DFT results

InGaAs2, recoiling Ga atom, CuAu-ordered zinc blende structure, bonded to 4 As, 144-atom cell at 0 K, kicked along [-0.75 1 0.93], 65° from pointing at a bonded neighbour, on a line that passes 2.0 Å from the In atom 3.6 Å ahead, one trajectory after a recoil of 8.29 eV / RPBE on r2SCAN geometries (remark: not checked against measurements) / energy stored in the relaxed damage 3.88 eV
cubic aluminum arsenide (space group F4̄3m), Al recoil, 4 As nearest neighbours, 144-atom supercell at 0 K, initial velocity ~3° from [110] and 38° from the vector to one of those neighbours, aimed to pass 0.2 Å from the Al atom 4.0 Å ahead / r2SCAN molecular dynamics (remark: not checked against measurements) / energy stored in the relaxed damage (after a recoil of 11.9 eV) 5.43 eV
InGaZnO4, recoiling O atom, layered, Ga/Zn-ordered structure, axes b < a < c, bonded to 2 Ga and 2 Zn, 182-atom cell at 0 K, kicked about 3° off the line of one of its bonds, towards that neighbour, 3° from pointing at a bonded neighbour, 82° from the c axis, on a line that passes 0.1 Å from the Ga atom 1.9 Å ahead / r2SCAN molecular dynamics (remark: not checked against measurements) / energy stored in the relaxed damage (after a recoil of 35.7 eV) 6.16 eV
boron nitride, N recoil, h-BN structure, bonded to 3 B, 192-atom cell, 0 K, r2SCAN+rVV10 lattice parameters, PKA direction [1 -0.55 -0.45 -0.43] in four-index notation, 45° off-bond, 0.6 Å impact parameter on the N atom 5.0 Å ahead, individual trajectory, recoil energy 24.8 eV / PBEsol on r2SCAN geometries (remark: not checked against measurements) / energy stored in the relaxed damage 8.77 eV
cubic gallium phosphide (space group F4̄3m), Ga recoil, single 27.1 eV recoil along [-1 0.15 0.55] in a 144-atom cell at 0 K, 4-fold P coordination, launched 46° from the vector to a bonded neighbour, initial line of flight passing 1.1 Å from the P atom 4.4 Å ahead / HSE06 on r2SCAN geometries (remark: not checked against measurements; may depend on the cell's size, as an interstitial ended nearer an image of its vacancy; run without spin, though a magnetic state lies lower) / energy stored in the relaxed damage 7.91 eV
hafnium oxide, O recoil, baddeleyite-type monoclinic cell, a < b < c, β = 99°, recoil atom bonded to 4 Hf, 192-atom supercell at 0 K, PKA direction [-0.2 -0.29 -1], 33° off the direction to a bonded neighbour, impact parameter 0.9 Å to the O atom 2.5 Å ahead, single trajectory, PKA energy 42.8 eV / RPBE on r2SCAN geometries (remark: not checked against measurements) / energy stored in the relaxed damage 5.56 eV